First-principles data

[r2SCAN] PtTe5 (space group P-3m1): bulk modulus = 22 GPa
[r2SCAN] CsDyZnTe3 (space group Cmcm): bulk modulus = 21 GPa
[r2SCAN] NiAs-type baria (space group #194): bulk modulus = 75 GPa; vs experiment: BaO (rock salt, Fm-3m): bulk modulus 72 GPa (280 K, adiabatic, Hill average of single-crystal constants, ultrasonic pulse)
[r2SCAN] Ti6Ni7 (space group I4/mmm): bulk modulus = 172 GPa
[r2SCAN] Ta₂Fe₃Be (space group #166): bulk modulus = 198 GPa
[r2SCAN] Sc₂ZrN₃ (space group #164): bulk modulus = 229 GPa
[PBEsol] Sn₄As₃ (space group #166): bulk modulus = 56 GPa
[r2SCAN] sulvanite-type copper vanadium telluride: bulk modulus = 34 GPa
[r²SCAN+rVV10] GdGaCl (space group #166): bulk modulus = 38 GPa
[r2SCAN] Cu₆TaNbS₈ (space group #115): bulk modulus = 43 GPa
[r2SCAN] Cu₆MnTaSe₈ (space group #216): bulk modulus = 37 GPa
[r2SCAN] Mg2Ir2Ge (space group Immm): bulk modulus = 132 GPa